DFT results

r²SCAN+U predicts that rhombohedral MnSiF6 (space group R-3) has a percentage of the positive CTE contribution offset by negative-Grüneisen modes at 300 K (r2SCAN+U) of 0.00 %, a r2SCAN+U minimum linear CTE over all directions at 300 K of -3.3 10⁻⁶/K and a maximum directional thermal expansion coefficient at 300 K (r2SCAN+U) of 38.5 10⁻⁶/K.